First-principles data

With rev-vdW-DF2, we obtain for the barium iridium iodide Ba2IrI2 (R-3m) a calculated bandgap energy of 0.00 eV.
With QSGW, we obtain for the bismuth zinc titanium oxide Bi2ZnTiO6 (I4mm) a calculated bandgap energy of 3.67 eV.
Calculations on the thallium aluminum oxide Tl4Al2O5 (C2) with HSE06 yield a calculated bandgap energy of 2.16 eV.
Calculations on the lithium aluminum telluride LiAlTe2 (P-4m2) with r2SCAN+rVV10 yield a net magnetization of 0.00 μB per atom.